DFT (LDA) predicts that vacancy-compensated Gd-doped Pca2₁ Hf0.5Zr0.5O2, Gd on 6.25% of cation sites and vacancies on 1.56% of O sites (coherently strained (111) film, -1% biaxial, disorder represented by one Hf15Zr15Gd2O63 quasirandom cell, single ferroelectric domain, 1-axis long, 3-axis parallel to the fluorite-referenced polarization) (remark: not checked against measurements) has an elastic stiffness coefficient c11 (Voigt notation) of 410 GPa, an elastic stiffness coefficient c22 (Voigt notation) of 393 GPa, an elastic stiffness coefficient c33 (Voigt notation) of 378 GPa, an elastic stiffness coefficient c23 (Voigt notation) of 137 GPa, an elastic stiffness coefficient c13 (Voigt notation) of 143 GPa and an elastic stiffness coefficient c12 (Voigt notation) of 178 GPa.
DFT-PBEsol predicts that wurtzite AlN doped with 4.17% La on the cation sites (zero external stress, random alloy modelled by one Al46La2N48 SQS, no domain walls) (remark: not checked against measurements) has an elastic stiffness coefficient c11 (Voigt notation) of 343 GPa, an elastic stiffness coefficient c12 (Voigt notation) of 133 GPa, an elastic stiffness coefficient c13 (Voigt notation) of 107 GPa, an elastic stiffness coefficient c33 (Voigt notation) of 330 GPa and an elastic stiffness coefficient c44 (Voigt notation) of 98 GPa.
DFT-r2SCAN predicts that Pca2₁ HfO2 with 6.25% Ti on the cation sites (coherently strained (111) film, -3% biaxial, disorder represented by one Hf30Ti2O64 quasirandom cell, single ferroelectric domain, 1-axis long, 3-axis parallel to the fluorite-referenced polarization) (remark: not checked against measurements) has an elastic stiffness coefficient c11 (Voigt notation) of 458 GPa, an elastic stiffness coefficient c22 (Voigt notation) of 436 GPa, an elastic stiffness coefficient c33 (Voigt notation) of 413 GPa, an elastic stiffness coefficient c23 (Voigt notation) of 146 GPa, an elastic stiffness coefficient c13 (Voigt notation) of 142 GPa and an elastic stiffness coefficient c12 (Voigt notation) of 189 GPa.
DFT (LDA) predicts that wurtzite GaN with Be on 8.33% of the cation sites and Zr on 8.33% of the cation sites (stress-free, one quasi-random Ga40Be4Zr4N48 cell, single domain) (remark: not checked against measurements) has an elastic stiffness coefficient c11 (Voigt notation) of 334 GPa, an elastic stiffness coefficient c12 (Voigt notation) of 136 GPa, an elastic stiffness coefficient c13 (Voigt notation) of 113 GPa, an elastic stiffness coefficient c33 (Voigt notation) of 349 GPa and an elastic stiffness coefficient c44 (Voigt notation) of 85 GPa.
DFT-HSE06 predicts that Al,Sc-codoped polar orthorhombic (Pca2_1) Hf0.5Zr0.5O2 with Al on 3.12% and Sc on 3.12% of the cation sites and compensating vacancies on 1.56% of the O sites (at zero stress, single quasirandom Hf15Zr15AlScO63 supercell without domain walls, tensor axes: 1 long axis, 3 along P (P = 0 in fluorite)) (remark: not checked against measurements) has an elastic stiffness coefficient c11 (Voigt notation) of 316 GPa, an elastic stiffness coefficient c22 (Voigt notation) of 397 GPa, an elastic stiffness coefficient c33 (Voigt notation) of 398 GPa, an elastic stiffness coefficient c23 (Voigt notation) of 128 GPa, an elastic stiffness coefficient c13 (Voigt notation) of 88 GPa and an elastic stiffness coefficient c12 (Voigt notation) of 122 GPa.
DFT-r2SCAN gives wurtzite Al0.67Sc0.33N doped with 50% Ga on the cation sites (zero external stress, random alloy modelled by one Ga24Sc16Al8N48 SQS, no domain walls) (remark: not checked against measurements) an elastic stiffness coefficient c11 (Voigt notation) of 291 GPa, an elastic stiffness coefficient c12 (Voigt notation) of 140 GPa, an elastic stiffness coefficient c13 (Voigt notation) of 123 GPa, an elastic stiffness coefficient c33 (Voigt notation) of 234 GPa and an elastic stiffness coefficient c44 (Voigt notation) of 83 GPa.
DFT-r2SCAN predicts that wurtzite Al0.67Sc0.33N doped with 12.5% Lu on the cation sites (zero external stress, random alloy modelled by one Al26Sc16Lu6N48 SQS, no domain walls) (remark: not checked against measurements) has an elastic stiffness coefficient c11 (Voigt notation) of 277 GPa, an elastic stiffness coefficient c12 (Voigt notation) of 149 GPa, an elastic stiffness coefficient c13 (Voigt notation) of 132 GPa, an elastic stiffness coefficient c33 (Voigt notation) of 175 GPa and an elastic stiffness coefficient c44 (Voigt notation) of 102 GPa.
DFT-r2SCAN predicts that N-substituted o-Hf0.5Zr0.5O2 (Pca2₁, polar) with N on 3.12% of anion sites and compensating vacancies on 1.56% of O sites (coherently strained (001) film, +2% biaxial, disorder represented by one Hf16Zr16O61N2 quasirandom cell, single ferroelectric domain, 1-axis long, 3-axis parallel to the fluorite-referenced polarization) (remark: not checked against measurements) has an elastic stiffness coefficient c11 (Voigt notation) of 242 GPa, an elastic stiffness coefficient c22 (Voigt notation) of 365 GPa, an elastic stiffness coefficient c33 (Voigt notation) of 367 GPa, an elastic stiffness coefficient c23 (Voigt notation) of 112 GPa, an elastic stiffness coefficient c13 (Voigt notation) of 69 GPa and an elastic stiffness coefficient c12 (Voigt notation) of 71 GPa.
r2SCAN+rVV10 predicts that wurtzite Al0.67Sc0.33N doped with 16.7% B on the cation sites ((0001) film, equibiaxial strain 0%, one SQS realization (Al24Sc16B8N48), single polarization domain) (remark: not checked against measurements) has an elastic stiffness coefficient c11 (Voigt notation) of 292 GPa, an elastic stiffness coefficient c12 (Voigt notation) of 154 GPa, an elastic stiffness coefficient c13 (Voigt notation) of 125 GPa, an elastic stiffness coefficient c33 (Voigt notation) of 205 GPa and an elastic stiffness coefficient c44 (Voigt notation) of 97 GPa.
r2SCAN+rVV10 predicts that La:ZrO2 (polar Pca2_1, 12.5% cation substitution, adjacent cation planes ⊥ a filled in sequence, compensating vacancies on 3.12% of O sites) (zero external stress, Zr28La4O62 periodic cell, one domain, index 1 for the long axis and 3 for the polar axis, pointing along P relative to fluorite) (remark: not checked against measurements; a more distorted form of the stress-free polar phase is lower) has an elastic stiffness coefficient c11 (Voigt notation) of 274 GPa, an elastic stiffness coefficient c22 (Voigt notation) of 321 GPa, an elastic stiffness coefficient c33 (Voigt notation) of 356 GPa, an elastic stiffness coefficient c23 (Voigt notation) of 124 GPa, an elastic stiffness coefficient c13 (Voigt notation) of 103 GPa and an elastic stiffness coefficient c12 (Voigt notation) of 117 GPa.
r2SCAN+rVV10 predicts that polar orthorhombic (Pca21) HfO2 with Si on 6.25% of the cation sites ((111) film at -1% biaxial strain, one quasi-random Hf30Si2O64 cell, single domain, axis 1 the long one and 3 along the polarization as counted from fluorite) (remark: not checked against measurements) has an elastic stiffness coefficient c11 (Voigt notation) of 336 GPa, an elastic stiffness coefficient c22 (Voigt notation) of 416 GPa, an elastic stiffness coefficient c33 (Voigt notation) of 413 GPa, an elastic stiffness coefficient c23 (Voigt notation) of 152 GPa, an elastic stiffness coefficient c13 (Voigt notation) of 116 GPa and an elastic stiffness coefficient c12 (Voigt notation) of 145 GPa.
DFT-r2SCAN gives polar orthorhombic (Pca21) HfO2 with Al on 6.25% of the cation sites and F on 3.12% of the anion sites (stress-free, one quasi-random Hf30Al2O62F2 cell, single domain, axis 1 the long one and 3 along the polarization as counted from fluorite) (remark: not checked against measurements) an elastic stiffness coefficient c11 (Voigt notation) of 322 GPa, an elastic stiffness coefficient c22 (Voigt notation) of 396 GPa, an elastic stiffness coefficient c33 (Voigt notation) of 402 GPa, an elastic stiffness coefficient c23 (Voigt notation) of 132 GPa, an elastic stiffness coefficient c13 (Voigt notation) of 90 GPa and an elastic stiffness coefficient c12 (Voigt notation) of 121 GPa.
r2SCAN+rVV10 gives wurtzite Al0.75Sc0.25N doped with 4.17% Lu on the cation sites (zero external stress, random alloy modelled by one Al34Sc12Lu2N48 SQS, no domain walls) (remark: not checked against measurements) an elastic stiffness coefficient c11 (Voigt notation) of 318 GPa, an elastic stiffness coefficient c12 (Voigt notation) of 148 GPa, an elastic stiffness coefficient c13 (Voigt notation) of 130 GPa, an elastic stiffness coefficient c33 (Voigt notation) of 239 GPa and an elastic stiffness coefficient c44 (Voigt notation) of 102 GPa.
r2SCAN+rVV10 gives wurtzite Zn0.67Mg0.33O with zirconium substituted on 4.17% of cation sites and a compensating cation-vacancy concentration of 4.17% of cation sites (zero external stress, random alloy modelled by one Zn28Mg16Zr2O48 SQS, no domain walls) (remark: not checked against measurements) an elastic stiffness coefficient c11 (Voigt notation) of 185 GPa, an elastic stiffness coefficient c12 (Voigt notation) of 115 GPa, an elastic stiffness coefficient c13 (Voigt notation) of 99 GPa, an elastic stiffness coefficient c33 (Voigt notation) of 117 GPa and an elastic stiffness coefficient c44 (Voigt notation) of 45 GPa.
DFT-PBEsol gives wurtzite GaN with Ca on 25% of the cation sites and Zr on 25% of the cation sites (stress-free, one quasi-random Ga24Ca12Zr12N48 cell, single domain) (remark: not checked against measurements) an elastic stiffness coefficient c11 (Voigt notation) of 202 GPa, an elastic stiffness coefficient c12 (Voigt notation) of 120 GPa, an elastic stiffness coefficient c13 (Voigt notation) of 105 GPa, an elastic stiffness coefficient c33 (Voigt notation) of 138 GPa and an elastic stiffness coefficient c44 (Voigt notation) of 58 GPa.
DFT-PBEsol gives Gd,Ti-codoped polar orthorhombic (Pca2_1) HfO2 with Gd on 12.5% and Ti on 6.25% of the cation sites and compensating vacancies on 3.12% of the O sites (at zero stress, single quasirandom Hf26Gd4Ti2O62 supercell without domain walls, tensor axes: 1 long axis, 3 along P (P = 0 in fluorite)) (remark: not checked against measurements; the polar phase is strongly distorted) an elastic stiffness coefficient c11 (Voigt notation) of 349 GPa, an elastic stiffness coefficient c22 (Voigt notation) of 376 GPa, an elastic stiffness coefficient c33 (Voigt notation) of 377 GPa, an elastic stiffness coefficient c23 (Voigt notation) of 129 GPa, an elastic stiffness coefficient c13 (Voigt notation) of 112 GPa and an elastic stiffness coefficient c12 (Voigt notation) of 143 GPa.
DFT (LDA) gives polar orthorhombic (Pca21) ZrO2 with Mg on 3.12% of the cation sites and compensating vacancies on 1.56% of the O sites ((111) film at 0% biaxial strain, one quasi-random Zr31MgO63 cell, single domain, axis 1 the long one and 3 along the polarization as counted from fluorite) (remark: not checked against measurements) an elastic stiffness coefficient c11 (Voigt notation) of 379 GPa, an elastic stiffness coefficient c22 (Voigt notation) of 382 GPa, an elastic stiffness coefficient c33 (Voigt notation) of 373 GPa, an elastic stiffness coefficient c23 (Voigt notation) of 131 GPa, an elastic stiffness coefficient c13 (Voigt notation) of 125 GPa and an elastic stiffness coefficient c12 (Voigt notation) of 156 GPa.
DFT-r2SCAN gives vacancy-compensated Ca-doped Pca2₁ HfO2, Ca on 3.12% of cation sites and vacancies on 1.56% of O sites (at zero stress, single quasirandom Hf31CaO63 supercell without domain walls, tensor axes: 1 long axis, 3 along P (P = 0 in fluorite)) (remark: not checked against measurements) an elastic stiffness coefficient c11 (Voigt notation) of 373 GPa, an elastic stiffness coefficient c22 (Voigt notation) of 399 GPa, an elastic stiffness coefficient c33 (Voigt notation) of 398 GPa, an elastic stiffness coefficient c23 (Voigt notation) of 130 GPa, an elastic stiffness coefficient c13 (Voigt notation) of 111 GPa and an elastic stiffness coefficient c12 (Voigt notation) of 144 GPa.
DFT (LDA) gives wurtzite AlN with 8.33% Ga and 8.33% Gd on the cation sublattice (zero external stress, random alloy modelled by one Al40Ga4Gd4N48 SQS, no domain walls) (remark: not checked against measurements) an elastic stiffness coefficient c11 (Voigt notation) of 342 GPa, an elastic stiffness coefficient c12 (Voigt notation) of 141 GPa, an elastic stiffness coefficient c13 (Voigt notation) of 117 GPa, an elastic stiffness coefficient c33 (Voigt notation) of 328 GPa and an elastic stiffness coefficient c44 (Voigt notation) of 95 GPa.
DFT (LDA) gives vacancy-compensated Sc-doped Pca2₁ HfO2, Sc on 6.25% of cation sites and vacancies on 1.56% of O sites (coherently strained (001) film, +1% biaxial, disorder represented by one Hf30Sc2O63 quasirandom cell, single ferroelectric domain, 1-axis long, 3-axis parallel to the fluorite-referenced polarization) (remark: not checked against measurements) an elastic stiffness coefficient c11 (Voigt notation) of 377 GPa, an elastic stiffness coefficient c22 (Voigt notation) of 396 GPa, an elastic stiffness coefficient c33 (Voigt notation) of 383 GPa, an elastic stiffness coefficient c23 (Voigt notation) of 129 GPa, an elastic stiffness coefficient c13 (Voigt notation) of 119 GPa and an elastic stiffness coefficient c12 (Voigt notation) of 142 GPa.
DFT-r2SCAN predicts that wurtzite Al0.75Sc0.25N with Zn on 2.08% of the cation sites and O on 2.08% of the anion sites (stress-free, one quasi-random Al35Sc12ZnN47O cell, single domain) (remark: not checked against measurements) has an elastic stiffness coefficient c11 (Voigt notation) of 325 GPa, an elastic stiffness coefficient c12 (Voigt notation) of 143 GPa, an elastic stiffness coefficient c13 (Voigt notation) of 127 GPa, an elastic stiffness coefficient c33 (Voigt notation) of 250 GPa and an elastic stiffness coefficient c44 (Voigt notation) of 103 GPa.
DFT-PBEsol gives wurtzite AlN with 16.7% Ca and 16.7% Si on the cation sublattice ((0001) film, equibiaxial strain 0%, one SQS realization (Al32Ca8Si8N48), single polarization domain) (remark: not checked against measurements) an elastic stiffness coefficient c11 (Voigt notation) of 294 GPa, an elastic stiffness coefficient c12 (Voigt notation) of 125 GPa, an elastic stiffness coefficient c13 (Voigt notation) of 101 GPa, an elastic stiffness coefficient c33 (Voigt notation) of 276 GPa and an elastic stiffness coefficient c44 (Voigt notation) of 85 GPa.
r2SCAN+rVV10 predicts that wurtzite AlN doped with 4.17% Sb on the cation sites (zero external stress, random alloy modelled by one Al46Sb2N48 SQS, no domain walls) (remark: not checked against measurements) has an elastic stiffness coefficient c11 (Voigt notation) of 384 GPa, an elastic stiffness coefficient c12 (Voigt notation) of 137 GPa, an elastic stiffness coefficient c13 (Voigt notation) of 103 GPa, an elastic stiffness coefficient c33 (Voigt notation) of 365 GPa and an elastic stiffness coefficient c44 (Voigt notation) of 104 GPa.
DFT (LDA) predicts that wurtzite AlN with 4.17% Li and 4.17% P on the cation sublattice (zero external stress, random alloy modelled by one Al44Li2P2N48 SQS, no domain walls) (remark: not checked against measurements) has an elastic stiffness coefficient c11 (Voigt notation) of 375 GPa, an elastic stiffness coefficient c12 (Voigt notation) of 137 GPa, an elastic stiffness coefficient c13 (Voigt notation) of 108 GPa, an elastic stiffness coefficient c33 (Voigt notation) of 349 GPa and an elastic stiffness coefficient c44 (Voigt notation) of 111 GPa.